Calculations on the tetragonal BaCaSb(100) surface [P4/nmm] (thickness t = 4.9 Å) with PBEsol yield a density of electronic states g(E) within roughly 0.2 eV on either side of the Fermi level of 1.662 states/eV per atom.
Calculations on the orthorhombic W₃Mo₂Ni(010) surface [Amm2] (thickness t = 6.4 Å) with HSE06 yield a density of electronic states g(E) within roughly 0.2 eV on either side of the Fermi level of 0.491 states/eV per atom.
With HISS, we obtain for cubic Ti₂Rh₆B [Fm-3m] a density of electronic states g(E) within roughly 0.2 eV on either side of the Fermi level of 0.400 states/eV per atom.
Calculations on the rhombohedral CrIr₂Pd(10-10) surface [R-3m] (thickness t = 7.7 Å) with HSE06 yield a density of electronic states g(E) within roughly 0.2 eV on either side of the Fermi level of 0.632 states/eV per atom.